Simulation summary

We ran PBE0-D3(BJ)//ωB97X-D3(BJ) on the gas-phase ion-pair formation e⁻ + RhCp(CO)(PH3) → RhCp(PH3)⁻ + CO⁺ + e⁻ (remark: not checked against measurements) and found that its minimum energy thermochemically required for the reaction at 0 K is 15.59 eV.
We ran B2GP-PLYP-D3(BJ)//ωB97X-D3(BJ) on the gas-phase dissociative electron attachment e⁻ + PHF2 → PF2 + H⁻ (remark: not checked against measurements) and found that its minimum energy thermochemically required for the reaction at 0 K is 2.55 eV.
We ran PBE0-D3(BJ)//ωB97X-D3(BJ) on electron-impact ion-pair formation from gas-phase SOCl giving SO⁺ and Cl⁻ (remark: not checked against measurements) and found that its minimum energy thermochemically required for the reaction at 0 K is 9.44 eV.
When the gas-phase ion-pair formation e⁻ + GaCl2(NC4H8) → GaCl(NC4H8)⁺ + Cl⁻ + e⁻ (ligand: pyrrolidino) is calculated with ωB97M-V//ωB97X-D3(BJ) (remark: not checked against measurements), the minimum energy thermochemically required for the reaction at 0 K is 7.80 eV.
When H atom elimination from GaH2(PH3) upon gas-phase electron capture to leave the GaH(PH3)⁻ anion is calculated with r²SCAN-D4//ωB97X-D3(BJ) (remark: not checked against measurements), the minimum energy thermochemically required for the reaction at 0 K is 1.70 eV.
We ran ωB97M-V//ωB97X-D3(BJ) on the gas-phase dissociative electron attachment e⁻ + FeH(CO)4 → FeH(CO)3⁻ + CO (remark: not checked against measurements; the double hybrid and the other functionals disagree; a ground state's spin is unsure) and found that its minimum energy thermochemically required for the reaction at 0 K is -0.35 eV.
When the ionizing electron–HfF2(OH) collision producing HfF2 + OH⁺ + 2e in the gas phase is calculated with r²SCAN-D4//ωB97X-D3(BJ) (remark: not checked against measurements; the spin-orbit correction may lower a closed shell slightly too much), the minimum energy thermochemically required for the reaction at 0 K is 18.70 eV.
When the gas-phase reaction e + CoCl2(OH2) → CoCl(OH2) + Cl⁺ + 2e is calculated with r²SCAN-D4//ωB97X-D3(BJ) (remark: not checked against measurements), the minimum energy thermochemically required for the reaction at 0 K is 16.81 eV.
We ran PBE0-D3(BJ)//ωB97X-D3(BJ) on electron-impact ion-pair formation from gas-phase IrO2Cl2 giving IrOCl2⁺ and O⁻ (remark: not checked against measurements) and found that its minimum energy thermochemically required for the reaction at 0 K is 11.41 eV.
When the gas-phase ion-pair formation e⁻ + YCl2(NHMe) → YCl2⁻ + NHMe⁺ (rearranged) + e⁻ is calculated with B2GP-PLYP-D3(BJ)//ωB97X-D3(BJ) (remark: not checked against measurements), the minimum energy thermochemically required for the reaction at 0 K is 8.41 eV.
We ran ωB97M-V//ωB97X-D3(BJ) on the gas-phase dissociative ionization e⁻ + ZnMe2 → ZnMe⁺ + CH3 + 2 e⁻ (remark: not checked against measurements) and found that its minimum energy thermochemically required for the reaction at 0 K is 10.43 eV.
We ran B2GP-PLYP-D3(BJ)//ωB97X-D3(BJ) on the gas-phase dissociative ionization e⁻ + InClI2 → InClI⁺ + I + 2 e⁻ (remark: not checked against measurements) and found that its minimum energy thermochemically required for the reaction at 0 K is 10.29 eV.